Computed values

1. Ag2AlBSe4 (I-4): DFT (r2SCAN) compression modulus 68 GPa